Calculations on GaCrSe3 [Pnma] with r2SCAN shifted to the HSE06 gap yield a static index of refraction (electronic only) of 2.76, an optical permittivity ε_opt of 7.62, a refractive index n (λ = 589 nm) of 3.29, a birefringence in the long-wavelength limit of 0.099, a birefringence at 589 nm of 0.187 and a direct optical absorption onset E_onset at 1 μm⁻¹ of 2.11 eV.
With r2SCAN+rVV10 shifted to the HSE06 gap, we obtain for C14H15FeNO2 [P21] a static index of refraction (electronic only) of 1.75, an optical permittivity ε_opt of 3.06, a refractive index n (λ = 589 nm) of 1.78, a birefringence in the long-wavelength limit of 0.086, a birefringence at 589 nm of 0.104 and a reciprocal dispersive power of 36.